Calculated properties

With DFT (PBEsol), we obtain for the (001) face of titania(B) (d_slab = 6.3 Å) a CBM depth below vacuum of 4.39 eV. Experiment gives TiO2 (rutile, P42/mnm) an electron affinity of 4 eV.
With WC, we obtain for MgNbO6Ta(101) surface (P-42_1m) (d_slab = 8.4 Å) a CBM depth below vacuum of 4.74 eV.
Calculations on Al2AsInP2(100) surface (Imm2) (d_slab = 4.0 Å) with HSE06@PBE yield a CBM depth below vacuum of 3.39 eV.
Calculations on AlAsGaN(11-20) surface (P3m1) (d_slab = 5.3 Å) with DFT (PBEsol) yield a CBM depth below vacuum of 4.20 eV.